DFT results

LDA gives ScAlBr₆ in Fm3̄m, No. 225 a computed band gap E_g of 1.30 eV.

r2SCAN+D3(BJ) gives C6H4ClNO in P21 (+2% biaxial strain in the (100) plane) a first-shell N bond distance (max.) of 1.220 Å and a strain perpendicular to the (100) plane of -0.885 %.